Calculated properties

Mg6Sn2O (P-3m1) by vdW-DF-cx => electronic density of states near the Fermi level (within about 0.4 eV) 0.265 states/eV per atom
Co₂B (I4/mcm, tetragonal), N_B, 1/8 substitution by DFT (PBEsol) => energy of substitution 2.64 eV